DFT results

Cu9Ag (space group #47); DFT (r2SCAN); G-modulus: 49 GPa; elastic modulus (E): 132 GPa
α-titanium monoxide; DFT (r2SCAN); Wulff shape elongation: 1.03; equilibrium crystal shape (ECS) flatness: 1.01; largest {hkl} Wulff area fraction: 26.3 %; Wulff-shape surface energy Σγ_hkl A_hkl/ΣA_hkl: 1.46 J/m²; formation energy E_f of 5 nm NPs: -2.613 eV per atom
ThP (space group Fm-3m); DFT (PBEsol); magnetic moment per atom: 0.00 μB/atom
Mg4Zn12TeS15 (space group #160); DFT (r2SCAN); cell volume per atom: 20.8 Å³/atom
In2TeS5 (001) surface (space group #1); r2SCAN+rVV10; surface energy per unit area: 0.22 J/m²
Co13Pt2 (space group #2); DFT (r2SCAN); enthalpy of formation: -0.02 eV per atom
La2Zn2O5 (11-2) surface (space group #15); DFT (r2SCAN) (remark: may be polar); surface energy per unit area: 0.97 J/m²
PrFe2GeC (space group #63); DFT (r2SCAN); compression modulus: 113 GPa
V6SiSb (space group #200); DFT (r2SCAN); calculated density: 6.84 g/cm^3; energy above the convex hull of competing phases: 25 meV/atom; crystal binding energy relative to isolated atoms: 4.75 eV per atom; electronic density of states at the Fermi level N(E_F): 1.06 per eV per atom
K2MgBr4 (space group #139); r2SCAN+rVV10; cell volume per atom: 31.8 Å³/atom
Ga4Al4Zr32CN24 (space group #187), non-spin-polarized; DFT (r2SCAN); calculated bandgap energy: 0.00 eV
MnCoAs (space group Pnma), (100) surface; DFT (r2SCAN); surface energy per unit area: 1.14 J/m²
chalcopyrite LiInSe2 (space group I-42d); evGW0; calculated bandgap energy: 3.26 eV; vs measured: LiInSe2 (Pna21): band gap 2.85 eV
MgSi (space group #11), Li in an interstitial position; DFT (r2SCAN) (remark: for that concentration alone); interstitial lithium binding energy: -0.61 eV
Nb36CuGa17C18 (space group #187); DFT (r2SCAN); compression modulus: 187 GPa
Ba6RhAu3 (10-3) surface (space group #14); DFT (r2SCAN); surface energy per unit area: 0.43 J/m²
TlCdI3 (thallium cadmium triiodide) (space group #62); hybrid DFT (HSE06); calculated bandgap energy: 2.83 eV
In2SnO5 (space group #62), Nb at the Sn position; a hydrogen-like model (on r2SCAN's band mass) (remark: a hydrogen-like estimate); depth of the defect donor level from the conduction band edge (HSE06 hybrid functional): 0.01 eV; min(E_T − E_V, E_C − E_T) for the deepest defect level in HSE06: 0.01 eV
Ge3Sb4O12 (space group #220); r2SCAN+rVV10; magnetic moment per atom: 0.00 μB/atom
Y2O2Te (yttrium oxytelluride) (space group #139); DFT (r2SCAN); calculated density: 5.84 g/cm^3; energy above the convex hull of competing phases: -108 meV/atom; crystal binding energy relative to isolated atoms: 6.49 eV per atom
CdZn2 (space group #225); DFT (r2SCAN); magnetic moment per atom: 0.00 μB/atom
La5Mn5O16 (space group #1), neutral O vacancy; DFT (r2SCAN); M_tot(with vacancy) − M_tot(pristine): 2 μ_B
Si7C (space group #215); r2SCAN+rVV10; calculated density: 2.51 g/cm^3; energy above the convex hull of competing phases: 259 meV/atom; crystal binding energy relative to isolated atoms: 5.00 eV per atom; electronic density of states at the Fermi level N(E_F): 0.03 per eV per atom
SrPt3Ge (201) surface (space group #129); BEEF-vdW, on RPBE's structures; adsorption energy ΔE_O calculated with the BEEF-vdW functional: 0.37 eV; BEEF-vdW adsorption energy of CO: -1.24 eV; ΔE_O* − ΔE_CO* (BEEF-vdW): 1.61 eV
CePd2As2 (space group #139); DFT (r2SCAN); enthalpy of formation: -0.94 eV per atom
Fe3Ir2 (space group #139); DFT (r2SCAN); compression modulus: 228 GPa
Fe3O2(O2)3 (space group #166), interstitial O; r2SCAN+U; interstitial oxygen binding energy: -0.88 eV; lattice volume expansion due to a single oxygen interstitial: 3.3 Å3; change in total magnetic moment of the cell on adding one O atom: 2 μ_B; magnitude of the volume change on inserting one O atom: 3.28 Å3
V5GeSi2 (space group #140); DFT (r2SCAN); cell volume per atom: 13.2 Å³/atom
Y2Ge5 (space group Pmmn), dilute Sn solute; DFT (r2SCAN); tin heat of solution: -0.07 eV; ΔH_sol(Sn) at saturation: -0.07 eV; ΔV_rel(Sn): 7.6 Å3
YGa2 (space group #191); DFT (r2SCAN); calculated density: 6.07 g/cm^3; energy above the convex hull of competing phases: -63 meV/atom; crystal binding energy relative to isolated atoms: 4.04 eV per atom; electronic density of states at the Fermi level N(E_F): 0.36 per eV per atom
Sr6CaSn(BO3)6 (space group #148), Br in an interstitial position; the study of a defect (r2SCAN, against HSE06's band edges, with one trapped carrier's self-interaction removed); formation energy of the defect with the Fermi level at mid-gap, under growth conditions that favour it: 3.52 eV; interstitial E_f at E_F = E_g/2 (elemental chemical potential): 2.44 eV
HgBiAs (space group #156), F in an interstitial position; r2SCAN+rVV10 (remark: with the framework broken); interstitial fluorine binding energy: 2.47 eV